DFT results

manganese zinc sulfide (MnZnS$_{2}$), (110) film, ~7 Å thick ({100} of the parent cubic lattice), outermost Mn replaced by Sn by LDA => WF 4.03 eV
intermetallic FeRu in C2/m, monoclinic by PBE => average DOS within approximately ±0.4 eV of the Fermi level 1.129 states/eV per atom
zirconium titanium silicide (ZrTiSi$_{2}$) in Pmc2$_{1}$, orthorhombic, (010) facet, 10.3 Å thick film by LDA (remark: doubtful: it includes the strain energy of another functional's geometry) => surface formation energy 2.75 J m-2
potassium sodium magnesium arsenide (KNaMg$_{2}$As$_{2}$) in P4mm, tetragonal, neutral magnesium vacancy defect (VMg), 24 atoms per supercell, pure elements as reference by PBE (remark: doubtful: it includes the strain energy of another functional's geometry) => E$_{f}$ 2.85 eV
AuAlSe2 in Pmn21, sheet, 2 layers by PBE+D3(BJ) => mean nearest-neighbour distance 2.447 Å, distance between the outermost atomic planes 8.896 Å, average interlayer spacing 5.507 Å
tantalum niobium tungsten oxide (Ta$_{2}$NbWO$_{6}$) in Cm, monoclinic by PBEsol => cell volume per atom 11.2 Å³/atom
Al$_{4}$Ga$_{2}$Se$_{3}$S$_{3}$, sheet by PBE => in-plane ⟨Y$_{2D}$⟩ 70.90 N/m
intermetallic NiAgCu$_{2}$ in P2$_{1}$/m, monoclinic, (010) facet, 6.6 Å thick film by PBE (remark: doubtful: it includes the strain energy of another functional's geometry) => surface formation energy 1.58 J m-2
Pd in Fm$\bar{3}$m, cubic, substitutional platinum (PtPd), sublattice concentration 1/27 by LDA (remark: doubtful) => average DOS within approximately ±0.4 eV of the Fermi level 1.574 states/eV per atom
rhombohedral MoS$_{2}$, sheet, 2L by PBE+D3(BJ) (remark: doubtful) => CBM effective mass 0.49 m_e
YAlSc$_{4}$In$_{2}$N$_{8}$ in C2/m, monoclinic by WC (remark: doubtful: it includes the strain energy of another functional's geometry) => ΔE$_{mix}$ vs. P2/m YSc$_{2}$InN$_{4}$ and P2/m AlSc$_{2}$InN$_{4}$ 28.33 meV/atom
indium gallium arsenide (In$_{2}$Ga$_{5}$As$_{7}$) in P1, triclinic, neutral indium vacancy defect (VIn) (site 2 of 2), 28-atom supercell by PBE => calculated energy separation between the highest filled and lowest empty states 0.000 eV
BaSrLiReO$_{6}$ in F$\bar{4}$3m, cubic by SevenNet-l3i5 (machine-learned potential) => shear modulus (VRH average) 42.60 GPa, Young's modulus E in the Hill approximation 110.2 GPa, highest Gamma-point phonon wavenumber of the calculated cell 790.8 cm-1, Poisson's ratio ν$_{H}$ in the Hill approximation 0.293, polycrystalline P-wave velocity 4.766 km s⁻¹, polycrystalline transverse sound velocity 2.577 km s⁻¹
hafnium zirconium nitride (HfZr$_{2}$N$_{3}$) in Immm, orthorhombic, (001) facet, 19.3 Å thick film by optB86b-vdW => WF 3.25 eV
In3Al2GaP3As3 in Cm by PET-OMAD-S (machine-learned potential) (remark: without LO-TO splitting) => highest Γ-point phonon frequency 409 cm-1
Sn$_{2}$S$_{3}$Se in Cm, monoclinic, sheet, 2L by rev-vdW-DF2 (remark: doubtful) => valence band maximum below the vacuum level 6.31 eV
RbTiPBr2 in P-6m2 by PET-OMat-S (machine-learned potential) => bulk modulus 35 GPa
B$_{2}$NP in R3m, rhombohedral, (11$\bar{2}$0) facet, 8.7 Å thick film by PBEsol => valence band maximum below the vacuum level 4.82 eV
Mn2Fe2Co in C2/m by WC => average DOS within approximately ±0.2 eV of the Fermi level 1.294 states/eV per atom, spin polarization near the Fermi level 18.62 %, largest local magnetic moment (spin contribution) 2.293 μ_B
L21 LuCu$_{2}$In, aluminum on the indium site (AlIn), sublattice concentration 1/8 by PBE => substitutional energy -0.26 eV
intermetallic TiTaAl$_{6}$ in Cmmm, orthorhombic, neutral tantalum vacancy defect (VTa), 32-atom supercell by rSCAN => average DOS within approximately ±0.4 eV of the Fermi level 0.298 states/eV per atom
cubic K$_{2}$SiF$_{6}$, neutral interstitial hydrogen (H$_{i}$), 36 atoms per supercell, pure elements as reference by PBE+D3(BJ) (remark: doubtful: it includes the strain energy of another functional's geometry) => E$_{f}$ 2.44 eV
Sn$_{4}$SeS$_{7}$ in P3m1, trigonal by PBE+D3 => CBM effective mass 0.39 m_e
SnHfGeSiO8 in Pm by PBEsol => static relative permittivity 15.9